Compound  Symmetry  Theory  Intrinsic charge-carrier density (n<sub>i</sub>, 900 K) [per cm³]
half-Heusler TaFeSb  F-43m  HSE06 with spin–orbit coupling  1.6e+16